- regular As-As bond with added H near the interface of Al2O3 on As-terminated In0.5Ga0.5As(001), 1.2 Å below the upper Al$_2$O$_3$/As-terminated In$_{0.5}$Ga$_{0.5}$As(001) interface (interface 1), in the In$_{0.5}$Ga$_{0.5}$As: HISS (remark: one site in one model; includes a wider rearrangement of the stack; not checked against measurements) passivation reaction energy (negative if exothermic) exchanging atoms with H2 molecules (Fermi level at mid-gap of In0.5Ga0.5As) -0.50 eV
- O-centered Hf₂O dangling bond near the monolayer WSe$_2$–amorphous HfO$_2$ interface after H addition, 1.1 angstroms inside the HfO$_2$ (amorphous) from interface 1: HISS (remark: one site in one model; a lower structure may be missing; not checked against measurements) passivation reaction energy (negative if exothermic) exchanging atoms with H2 molecules (Fermi level at mid-gap of monolayer WSe2) -0.86 eV
- missing O atom with H added, near the boundary of amorphous Al$_2$O$_3$ on amorphous InGaZnO$_4$, 5.1 angstroms inside the Al$_2$O$_3$ (amorphous) from interface 2: DFT-r2SCAN (remark: one site in one model; includes a wider rearrangement of the stack; a lower structure may be missing; the passivant doesn't stay bonded at the defect; its depth differs with its charge; not checked against measurements) passivation reaction energy (negative if exothermic) exchanging atoms with H2 molecules (Fermi level at mid-gap of amorphous InGaZnO4) -1.24 eV
- Ge dangling bond (backed by three Ge) with added H near the interface of GeO2 on Ge(001) (model 2), 2.3 Å deep in Ge, measured from interface 1: HISS (remark: one site in one model; a lower structure may be missing; not checked against measurements) passivation reaction energy (negative if exothermic) exchanging atoms with H2 molecules (Fermi level at mid-gap of Ge) -0.75 eV
- an O vacancy with added H near the interface of amorphous HfO2 on amorphous InGaZnO4, 1.9 Å into the amorphous HfO2 from interface 1: DFT-HSE06 (remark: one site in one model; includes a wider rearrangement of the stack; a lower structure may be missing; the passivant doesn't stay bonded at the defect; not checked against measurements) passivation reaction energy (negative if exothermic) exchanging atoms with H2 molecules (Fermi level at mid-gap of amorphous InGaZnO4) -3.01 eV
- Si(110) surface covered with SiO$_2$, Si dangling bond (backed by three Si, a centre of the Pb family) with added H near the interface, 0.9 Å deep in Si, measured from interface 2: HISS (remark: one site in one model; a lower structure may be missing; the same calculation in HSE06 missed its lab check) passivation reaction energy (negative if exothermic) exchanging atoms with H2 molecules (Fermi level at mid-gap of Si) -1.11 eV
- an N dangling bond (backed by three Ga) with added H near the interface of SiO2 on GaN(1-100), 1.0 Å into the GaN from interface 1: HISS (remark: one site in one model; a lower structure may be missing; not checked against measurements) passivation reaction energy (negative if exothermic) exchanging atoms with H2 molecules (Fermi level at mid-gap of GaN) -2.59 eV
- near-interface Al_In plus H in an a-Al$_2$O$_3$/a-In$_3$GaZn$_2$O$_8$ stack, 6.6 angstroms inside the In$_3$GaZn$_2$O$_8$ (amorphous) from interface 1: HISS (remark: one site in one model; not checked against measurements) passivation reaction energy (negative if exothermic) exchanging atoms with H2 molecules (Fermi level at mid-gap of amorphous In3GaZn2O8) -2.25 eV
- O vacancy with 2 added H near the a-SiO$_2$/a-InGaZnO$_4$ interface (model 2), 0.5 angstroms inside the InGaZnO$_4$ (amorphous) from interface 1: DFT-r2SCAN (remark: one site in one model; includes a wider rearrangement of the stack; a lower structure may be missing; the passivant doesn't stay bonded at the defect; a nearby site is lower; a lower state of another sort isn't counted; an unsure charge correction; not checked against measurements) passivation reaction energy (negative if exothermic) exchanging atoms with H2 molecules (Fermi level at mid-gap of amorphous InGaZnO4) -2.43 eV
- near-interface Si_Ga plus H in an a-Al$_2$O$_3$/a-InGa$_3$Zn$_2$O$_8$ stack, 2.0 angstroms inside the InGa$_3$Zn$_2$O$_8$ (amorphous) from interface 1: DFT-HSE06 (remark: one site in one model; the passivant doesn't stay bonded at the defect; its depth differs with its charge; not checked against measurements) passivation reaction energy (negative if exothermic) exchanging atoms with H2 molecules (Fermi level at mid-gap of amorphous InGa3Zn2O8) -1.70 eV
- V_O–H complex near the a-Al$_2$O$_3$/bixbyite In$_2$O$_3$(001) interface, in bixbyite In$_2$O$_3$, 0.0 Å from interface 1: DFT-HSE06 (remark: one site in one model; the passivant doesn't stay bonded at the defect; a nearby site is lower; a lower state of another sort isn't counted; not checked against measurements) passivation reaction energy (negative if exothermic) exchanging atoms with H2 molecules (Fermi level at mid-gap of bixbyite In2O3) -1.31 eV
- O vacancy with added 2 H near the interface of Si4O5N2 on Si(001), 0.3 angstroms inside the Si$_4$O$_5$N$_2$ (amorphous) from interface 1: DFT-HSE06 (remark: one site in one model; not checked against measurements) passivation reaction energy (negative if exothermic) exchanging atoms with H2 molecules (Fermi level at mid-gap of Si) -0.58 eV